Calculated properties

Compound & Symmetry & System & Theory & Remark & Result & experiment \\
\hline
AgPS & Pnma & - & SevenNet-0 (machine-learned potential) & - & atomic volume 21.9 Å^3/atom & - \\
Ga₄BaO₇ & C2/c & point defect S_O (site 3 of 4), 1/14 substitution & DSH & - & calculated largest gap near EF 5.588 eV; calculated ε(lowest unoccupied) − ε(highest occupied) 5.588 eV & - \\
ZnAu₂Mg₃(110) slab & P4/mmm & 11.7 Å thick film & DFT (LDA) & doubtful: it includes the strain energy of another functional's geometry & specific surface energy 1.21 J m⁻² & - \\
CuAlTe2 & Pm & - & r2SCAN+D3(BJ) & - & cell length a 4.089 Å; b-axis length 4.080 Å; c-axis lattice parameter 6.275 Å; density 5.484 g/cc; average nearest-neighbour interatomic distance 2.630 Å; conventional unit cell angle β 90.90 ° & CuAlTe2 (chalcopyrite, I-42d): density 5.5 g/cm³ \\
Sn₃ZnIr₄Sr₂ & P4̄m2 & neutral point defect Ir_Sn (4-fold site), supercell size: 30 atoms & r2SCAN+D3(BJ)-ATM & - & density of states within about 0.4 eV of the Fermi energy 0.450 states/eV per atom & - \\
TiCaF₆ & C2/m & point defect Sr_Ca, 1/4 substitution & hybrid DFT (HSE06) & doubtful: it includes the strain energy of another functional's geometry & ΔE_sub 0.25 eV & - \\
CsCl-type RuTi & - & point defect Sc_Ru, x_Sc = 6.25% & DFT (r2SCAN) & - & cell length a 3.084 Å; average of the 8 shortest interatomic distances from the doping site 2.755 Å; atomic volume change ΔΩ/Ω0 1.759 % & - \\
AgCa₂ & I4/mmm & - & MACE-MPA-0 (machine-learned potential) & - & minimum optical phonon frequency ω_min at the Γ point (imaginary modes negative) 98.37 cm^-1 & - \\
Al₃GaPSb₃(112̄0) slab & R3m & 8.5 Å thick film & DFT (r2SCAN) & - & average nearest-neighbour interatomic distance 2.537 Å; extent of the slab's atomic coordinates along the surface normal 7.177 Å; shortest interatomic distance 2.321 Å & - \\
W₆Ta₅Hf(001) slab & Immm & 20.5 Å thick film & DFT (LDA) & - & calculated band gap 0.00 eV & - \\
Nb₃Ta₅C₈ & P4/mmm & neutral point defect V_C (site 4 of 4), supercell size: 32 atoms & HISS & - & density of states within about 0.4 eV of the Fermi energy 0.284 states/eV per atom & - \\
Ti₆Zr₂Si₇Ge & Cm & - & DFT (r2SCAN) & - & density of states within about 0.4 eV of the Fermi energy 0.367 states/eV per atom & - \\